{"compound": "Ca4Mg3In2", "space_group": "P-3m1, #164", "method": "r²SCAN", "ΔHf [eV atom⁻¹]": -0.30}
{"compound": "BaAu2BiSb", "space_group": "P2_1/m, #11", "method": "HSE", "theoretical E_gap with SO coupling [eV]": 0.00}
{"compound": "Rb6I5Br", "space_group": "C2/m, #12", "method": "r2SCAN+rVV10", "ΔHf [eV atom⁻¹]": -1.75}
{"compound": "YMn2B6", "space_group": "Immm, #71", "method": "r²SCAN", "ΔHf [eV atom⁻¹]": -0.57}
{"compound": "AgPO3", "space_group": "Pnma", "method": "r²SCAN", "elastic stiffness C11 [GPa]": 75.9, "elastic stiffness C12 [GPa]": -2.4, "elastic stiffness C13 [GPa]": 12.2, "elastic stiffness C22 [GPa]": 26.5, "elastic stiffness C23 [GPa]": 1.2, "elastic stiffness C33 [GPa]": 24.6}
{"compound": "La6Ni6P17", "space_group": "I-43m, #217", "method": "r²SCAN", "magnitude of CQ(Ni) [MHz]": 14.2, "highest pure quadrupole resonance frequency of nickel [MHz]": 7.08}
{"compound": "Gd3Ni2", "space_group": "C2/m, #12", "method": "r²SCAN", "elastic stiffness C44 [GPa]": 24.8, "elastic stiffness C55 [GPa]": 12.4, "elastic stiffness C66 [GPa]": 21.2, "elastic stiffness C15 [GPa]": 12.6, "elastic stiffness C25 [GPa]": 5.8, "elastic stiffness C35 [GPa]": -3.9}
{"compound": "Ca2MnGeO6", "space_group": "P2_1/c, #14", "method": "HSE", "theoretical direct band gap [eV]": 2.71}